Computed values

## monoclinic (P21/c) ZrO2 with Ga on 6.25% of the cation sites and Ta on 6.25% of the cation sites, stress-free, one quasi-random Zr28Ga2Ta2O64 cell
r²SCAN+rVV10 results
remark: not checked against measurements
Hill bulk modulus, B_H: 181 GPa
Hill-averaged shear modulus: 84 GPa

## amorphous WO₃ with 4.1 × 10¹⁴ OH/cm² (model of W native oxide), MoO2Cl2 adsorbed, surface cell area 1.46 nm²
transition-state theory on HSE06-D3(BJ)//r²SCAN+rVV10 results
remark: not checked against measurements; one patch of a glass that a learned potential made
Arrhenius E_des for intact molecular desorption at 250 °C: 0.76 eV
log10 of the molecular desorption rate constant in s⁻¹ at 150 °C: 7.9
log10 of the molecular desorption rate constant in s⁻¹ at 250 °C: 9.6
log10 of the molecular desorption rate constant in s⁻¹ at 350 °C: 10.8
log10 of the molecular desorption rate constant in s⁻¹ at 450 °C: 11.6

## Al₅W(10-11) slab (No. 182), outer planes as cut: Al/Al/Al/Al at depths of 0.0/0.3/0.6/1.0 Å, number 2 by rising energy of 3 such terminations, which differ deeper down
optB88-vdW//rev-vdW-DF2 results
remark: not checked against measurements
surface energy per unit area (at mid-range chemical potentials): 1.44 J/m2

## β-Si₃N₄(0001) surface with 6.0 NH₂/nm² and 6.0 NH/nm², reaction N-H* + Zr(NEtMe)4 → N-Zr(NEtMe)3* + HNEtMe (first ligand exchange), 1.50 nm² supercell
HSE06-D3(BJ)//r²SCAN+rVV10 results
remark: not checked against measurements; includes a rearrangement after desorption
energy required to desorb the gaseous product: -0.20 eV

## TiN/Ga₀.₆₇Sc₀.₃₃N/TiN stack in short circuit ((0001)-oriented wurtzite film, N-terminated (111) electrodes), film thickness 8 cation planes, less abundant cation ordered in zigzag chains, rock-salt-structured TiN strained in-plane to match the film, atomically sharp interfaces, single-domain state
RPBE on r²SCAN+rVV10 geometries results
remark: the same calculation in r2SCAN+rVV10 missed its lab check; includes any change in the interface's bonding
Φ_n(P away from electrode) − Φ_n(P toward electrode): 0.57 eV

## Co(0001) with 1 ML of H in fcc hollow sites, H2 adsorbed, 0.84 nm² slab cell, gas phase at 10 Pa
transition-state theory on r²SCAN+rVV10 results
remark: not checked against measurements
lg θ_eq for molecular adsorption at 250 °C, with no reactions considered: -6.5

## reaction Mo((CH3)3CN)(NH3)* → Mo((CH3)3CNH)(NH2)* on Mo/N-terminated β-Mo2N(001)
RPBE//rev-vdW-DF2 results
remark: this method puts whole depositions too far uphill; the program warned about an electronic state
ΔE_r (each adsorbed species calculated separately): -0.89 eV

## near-interface Ge DB (three O back bonds) in nitrided GeO₂ on Ge(001), 5.1 Å into the amorphous GeO2 from interface 1, total charge 0, reaction: Ge• + H2 → Ge-H + H
LC-ωPBE results
remark: one path at one site in one model; a doubtful saddle; no saddle lies above both ends; not checked against measurements
activation energy of the forward reaction: 0.83 eV

## α-cristobalite SiO2(101) with 4.9 single silanols per nm², band of the symmetric N-H stretch of NH2 bonded to Mo (one mode per cell) at the reacting site after the step O-MoCl4* + NH3 → O-MoCl3(NH2)* + HCl (earlier: MoCl5 binds at O-H and loses Cl as HCl), 1.6 nm² cell
rev-vdW-DF2 results
remark: not checked against measurements; the product may have lower forms
absolute IR intensity A per cell (E-field perpendicular to the surface): 0.1 km/mol

## SiGe:P (F-43m, N_P = 2.2×10²⁰ cm⁻³, 0.926% of Ge sites), chemically ordered alloy, periodic neutral impurities, r2SCAN lattice of the undoped host, spin-orbit coupling neglected
r²SCAN results
remark: the same calculation in HSE06 missed its lab check
computed ΔE_g (undoped host, same electron density, jellium background): -0.002 eV
optical effective mass of the undoped host with the same number of electrons added in a jellium background: 0.315 m_0
unscreened ħω_p (undoped host, same electron count, jellium background): 0.974 eV

## Ga₂S₃ monolayer in the α-In₂Se₃ structural family, at +1% biaxial strain, uniform polarization reversal at fixed lattice, starting with the fourfold metal below and sixfold above, s is the path length over all atoms
r²SCAN+rVV10 results
remark: not checked against measurements
electrostatic potential jump across the slab at s = 0.31 Å, top minus bottom vacuum: -1.52 V
electrostatic potential jump across the slab at s = 0.6 Å, top minus bottom vacuum: -1.39 V
electrostatic potential jump across the slab at s = 0.91 Å, top minus bottom vacuum: -1.12 V
electrostatic potential jump across the slab at s = 1.2 Å, top minus bottom vacuum: -0.87 V
electrostatic potential jump across the slab at s = 1.52 Å, top minus bottom vacuum: -0.54 V
electrostatic potential jump across the slab at s = 1.81 Å, top minus bottom vacuum: -0.26 V

## NiAl (Pm-3m), in shear on (123) along [11-1], other stresses relaxed
RPBE results
remark: the same calculation in r2SCAN missed its lab check
ideal shear strength τ_max (first peak of true stress vs. strain): 10.1 GPa

## Al(CH3)2F adsorbed on Mo(321)
RPBE//rev-vdW-DF2 results
remark: the same calculation in rev-vdW-DF2 missed its lab check on binding energies
G_ads (harmonic), 10 Pa, 200 °C: 0.12 eV
G_ads (harmonic), 10 Pa, 300 °C: 0.41 eV
G_ads (harmonic), 10 Pa, 400 °C: 0.70 eV

## elementary step *BN → *B + *N on Rh(211)
rev-vdW-DF2 results
remark: not checked against measurements
ΔE_r (each adsorbed species calculated separately): 0.01 eV

## clean ruthenium (0001) surface, tetrakis(dimethylamido)hafnium adsorbed on a full inhibitor layer of butanal (bound by butanal → C4H7O* + ½ H2; 3.8 per nm²), less one molecule per cell,, surface cell area 1.57 nm²
r²SCAN+rVV10 results
remark: not checked against measurements
energy of molecular adsorption, with negative values meaning bound: -1.16 eV

## gas-phase DEA channel AlCl₂(NH₂) + e⁻ → AlCl₂ + NH₂⁻
ωB97M-V//ωB97X-D3(BJ) results
remark: not checked against measurements
thermochemical threshold E_th(0 K): 3.97 eV

## isolated system of one neutral krypton atom and one neutral lanthanum atom, lowest-energy electronic solution found, head-on encounter, energy as E_CM
scalar-relativistic ωB97M-V results
remark: not checked against measurements
distance of closest approach r_0 at E = 1000 eV: 0.695 Å
distance of closest approach r_0 at E = 3000 eV: 0.4907 Å

## gaseous c-C4H7F, name: fluorocyclobutane
B2GP-PLYP-D3(BJ)//ωB97X-D3(BJ) results
vertical ionization energy: 11.18 eV
adiabatic ionization potential: 9.87 eV

## Au (Fm-3m), Mg on Au's site at the intrinsic stacking fault on (111), relative to its site in the bulk
r²SCAN (VASP) results
remark: not checked against measurements
E_seg (hexagonal stacking, 1.2 Å from the fault midplane): -0.010 eV
segregation energy in a cubic-stacked layer 3.6 Å from the fault centre: -0.010 eV
segregation energy in a cubic-stacked layer 6.0 Å from the fault centre: -0.001 eV
segregation energy in a cubic-stacked layer 10.7 Å from the fault centre: 0.001 eV

## amorphous indium gallium oxide with an atomic In:Ga ratio of 3:1, O atom (bonded to 2 In and 1 Ga at 1.78 to 2.14 Å), defect-free quenched configuration #3
LAK on r²SCAN geometries results
remark: such values missed their lab check; a learned potential made the glass
¹⁷O C_Q: 4.23 MHz

## gas-phase reaction Mo(PhMe)2 → Mo(PhMe) + PhMe
PBE0-D3(BJ) results
remark: not checked against measurements
enthalpy change for the reaction at 298 K: 350.2 kJ mol⁻¹
entropy of reaction at 298 K and 1 bar: 213 J/(mol K)

## aqueous [WO2Cl2(OH)2]²⁻, distorted octahedral, singlet
B3LYP-D4/C-PCM with no outer waters results
O–H bond length for the most positively charged H: 0.971 Å
vibrational ZPE: 89.6 kJ mol⁻¹
coordination number of W: 6

## gaseous ZnEt2(PMe3)
PBE0-D3(BJ) results
total dipole moment: 3.88 D
energy of the highest occupied molecular orbital: -5.85 eV
computed HOMO/LUMO gap, ΔE_H-L: 5.48 eV
zero-point vibrational correction: 635.8 kJ mol⁻¹
entropy at 298 K and standard pressure: 538 J/(mol K)
strongest IR band position (harmonic): 3064 cm-1

## non-crystalline HfO₂ layer over a non-crystalline SiO₂ underlayer, Hf atom (bonded to 5 O at 1.94 to 2.15 Å; 2.2 Å from the defect's centre; 0.8 Å into the amorphous HfO2 from the interface) at an O vacancy (charge +1; spin moment 1 μB; 2.7 Å into the amorphous HfO2 from the interface) in a stack
PBEsol ΔSCF on HSE06 geometries results
remark: atoms' shifts narrowly missed their lab check; one small model of the interface; includes a wider rearrangement of the stack; the frozen core made Hf's shifts 21% too large in test molecules
Hf 4f core-level shift in the initial-state approximation, with respect to the same atom in the absence of the defect: 0.33 eV